We ran DFT (PBEsol) on CaNb2S6 (C2/m) (-3% [100] uniaxial strain, lateral dimensions fixed) and found that its elastic strain energy is 5.182 meV per atom and its applied uniaxial stress (σ > 0 for tension) is -2.120 GPa.
When La3AsS3 (P21/m) (+0.8% uniaxial strain along [001]) is calculated with MACE-MPA-0+D3(BJ) (machine-learned potential), the elastic strain energy is 0.383 meV per atom and the applied uniaxial stress (σ > 0 for tension) is 0.551 GPa.
When Ta3Nb2VAs3P3 (C2) (+4.5% [001] uniaxial strain, lateral dimensions fixed) is calculated with DFT (PBEsol), the elastic strain energy is 35.77 meV per atom and the applied uniaxial stress (σ > 0 for tension) is 15.11 GPa.
When C16H4Cl4N4 (P-1) ((010) biaxial strain, ε = +0.5%) is calculated with PET-OMAD-S+D3(BJ) (machine-learned potential) (remark: doubtful: it relaxed to a cell whose proportions differ from the given one's by over 8%), the elastic strain energy is 0.042 meV per atom and the average in-plane stress (tensile positive) is 0.061 GPa.
We ran DFT (r2SCAN) on Al3B4P5As2 (Imm2) (+1.5% biaxial strain parallel to (010), zero out-of-plane strain) and found that its elastic strain energy is 6.579 meV per atom and its average in-plane stress (tensile positive) is 4.418 GPa.
We ran DFT (PBEsol) on Ti4Si3Ge (P2/m) (+4.5% uniaxial strain along [100]) (remark: doubtful) and found that its elastic strain energy is 10.00 meV per atom.
When Ba2LaTaO6 (R-3) (+1.5% [1-100] uniaxial strain, lateral dimensions fixed) is calculated with DFT (PBEsol), the elastic strain energy is 1.777 meV per atom and the applied uniaxial stress (σ > 0 for tension) is 2.872 GPa.
When InPbSb (P63mc) ((0001) biaxial strain, ε = +1.5%) is calculated with DFT (PBEsol), the elastic strain energy is 2.596 meV per atom and the average in-plane stress (tensile positive) is 0.814 GPa.
We ran DFT-LDA on beta-lithium orthophosphate ([100] axis strained uniaxially by -3%) and found that its elastic strain energy is 2.864 meV per atom and its applied uniaxial stress (σ > 0 for tension) is -3.415 GPa.
We ran DFT (PBEsol) on ordered CdS0.2Se0.2Te0.6 (R3m) ((0001) biaxial strain, ε = +1.5%) and found that its elastic strain energy is 2.916 meV per atom and its average in-plane stress (tensile positive) is 1.118 GPa.
We ran PET-OMat-S (machine-learned potential) on TaAg8 (I4/mmm) ((001) biaxial strain, ε = +1.6%) and found that its elastic strain energy is 0.747 meV per atom and its average in-plane stress (tensile positive) is 0.295 GPa.
When Ag5BiO5 (C2/m) ((001) biaxial strain, ε = -0.8%) is calculated with MACE-MPA-0 (machine-learned potential), the elastic strain energy is 0.630 meV per atom and the average in-plane stress (tensile positive) is -0.787 GPa.
We ran MACE-MPA-0 (machine-learned potential) on Zr2TiV6Mn3 (Immm) ([001] axis strained uniaxially by +1%) and found that its elastic strain energy is 0.888 meV per atom and its applied uniaxial stress (σ > 0 for tension) is 1.974 GPa.
When RaSb2O6 (P-31m) (+3% biaxial strain parallel to (0001), zero out-of-plane strain) is calculated with DFT (r2SCAN), the elastic strain energy is 25.78 meV per atom and the average in-plane stress (tensile positive) is 8.205 GPa.
When Co2Sn3 (P-4c2) ((001) biaxial strain, ε = +2%) is calculated with MACE-MPA-0 (machine-learned potential), the elastic strain energy is 7.662 meV per atom and the average in-plane stress (tensile positive) is 3.317 GPa.
We ran SevenNet-l3i5 (machine-learned potential) on Pd4Cu3Sn2 (C2/m) (+2% biaxial strain parallel to (100), zero out-of-plane strain) and found that its elastic strain energy is 10.07 meV per atom and its average in-plane stress (tensile positive) is 4.964 GPa.
When alpha-TiAu ((110) biaxial strain, ε = -1.5%) is calculated with PET-OMAD-S (machine-learned potential), the elastic strain energy is 7.404 meV per atom and the average in-plane stress (tensile positive) is -5.029 GPa.
We ran PET-OMat-S (machine-learned potential) on Cs2AuBi (Cmcm) (+3% biaxial strain in the (001) plane) and found that its elastic strain energy is 4.935 meV per atom and its average in-plane stress (tensile positive) is 0.519 GPa.
We ran PET-MAD-S 1.6 (machine-learned potential) on Ca2Rh3Zn (R-3m) (+2% [0001] uniaxial strain, lateral dimensions fixed) and found that its elastic strain energy is 4.209 meV per atom and its applied uniaxial stress (σ > 0 for tension) is 3.775 GPa.
When Ca3ScNSb2 (Immm) ([010] axis strained uniaxially by +1%) is calculated with MACE-MPA-0 (machine-learned potential), the elastic strain energy is 0.697 meV per atom and the applied uniaxial stress (σ > 0 for tension) is 0.913 GPa.
We ran DFT (r2SCAN) on Sr3Sb2O8 (R-3m) ((0001) biaxial strain, ε = -2%) and found that its elastic strain energy is 5.477 meV per atom and its average in-plane stress (tensile positive) is -2.674 GPa.
We ran SevenNet-l3i5 (machine-learned potential) on Cs3KRb2O6 (Imm2) (-1.2% biaxial strain in the (001) plane) and found that its elastic strain energy is 1.117 meV per atom and its average in-plane stress (tensile positive) is -0.600 GPa.
We ran DFT (PBEsol) on ZrPdSi (Pnma) (+4.5% biaxial strain parallel to (001), zero out-of-plane strain) and found that its elastic strain energy is 72.58 meV per atom and its average in-plane stress (tensile positive) is 14.41 GPa.
We ran DFT (PBEsol) on Sr2ScTaO6 (P4/mmm) (+1.5% [001] uniaxial strain, lateral dimensions fixed) and found that its elastic strain energy is 2.436 meV per atom and its applied uniaxial stress (σ > 0 for tension) is 4.302 GPa.